First-principles data

When Ag<sub>i</sub>[0] in KAgF<sub>4</sub> (potassium tetrafluoroargentate) (space group I4/mcm) (24-atom supercell, referenced to the pure elements) is calculated with MACE-MPA-0 (machine-learned potential), the formation energy is -0.4 eV.